Calculations on the reaction O-H* + O-Ta(NMe2)4* → (O)2Ta(NMe2)3* + HNMe2 (later ligand exchange; following O-H* + Ta(NMe2)5 → O-Ta(NMe2)4* + HNMe2; the grafted Ta is bonded to two O of the surface) on hydroxylated monoclinic ZrO2(001), with 7.5 bridging OH per nm² (1.07 nm² cell) with r²SCAN+rVV10 (remark: so low a frequency is only rough) yield a lower bound on the imaginary frequency of the transition state of 47 cm^-1.

With r²SCAN+rVV10, we obtain for the reaction O-H* + SiMe2(OMe)2 → O-SiMe2(OMe)* + MeOH (first ligand exchange) on SiO₂(101) (α-cristobalite, 4.9 single silanols/nm²) (1.63 nm² cell) a lower bound on the imaginary frequency of the transition state of 525 cm^-1.

Calculations on the etch step FNO(g) → F (held as an anion, near the surface but with no covalent bond to it) + NO (near the surface, with no covalent bond to it), with none of the surface's bonds parted, where the NO is held as a cation (the first reaction of FNO near the Si-Si back bond of (*Si)2(*SiCl)SiCl) on chlorine-passivated Si(100)-2×1 surface with one chlorine atom on each dimer atom (1.18 nm² cell) with r²SCAN+rVV10 (remark: the saddle may be that of another motion; so low a frequency is only rough) yield a lower bound on the imaginary frequency of the transition state of 174 cm^-1.

With r²SCAN+rVV10, we obtain for the etch step (*N)2(*NH)SiH + HCl(g) → (*N)(*NH)SiHCl + *NH (HCl breaking the Si-N back bond (to *N)) on (0001) face of β-Si₃N₄ carrying 6.0 Si–H and 6.0 NH per nm² (1.50 nm² cell) (remark: so low a frequency is only rough) a lower bound on the imaginary frequency of the transition state of 117 cm^-1.

Calculations on the etch step (*O)Si(OH)3 + H2O(g) → *OH + Si(OH)4(g) (H2O breaking the last Si-O back bond; once the site has reacted with 2 H2O) on amorphous Si₂N₂O with NH₂, OH and NH surface densities of 1.7, 3.4 and 3.4 nm⁻², respectively (at the Si that starts bonded to O at 1.62, O at 1.63, O at 1.63 and O at 1.68 Å, whose 1.68 Å bond breaks, 1.18 nm² cell) with r²SCAN+rVV10 (remark: one patch of a glass that a learned potential made; one site of one small amorphous model; the surface is metastable, as it has a lower form; so low a frequency is only rough) yield a lower bound on the imaginary frequency of the transition state of 181 cm^-1.

With r²SCAN+rVV10, we obtain for the etch step *Ga + *OH + HF(g) + NH3(g) → *Ga-F + H2O(g) + NH3(g) (HF turning OH into H2O, with NH3 as the proton's relay) on GaN(10-10), with one OH on each top Ga and one H on each top N (0.99 nm² cell) (remark: the saddle covers only a later part of the step; so low a frequency is only rough) a lower bound on the imaginary frequency of the transition state of 63 cm^-1.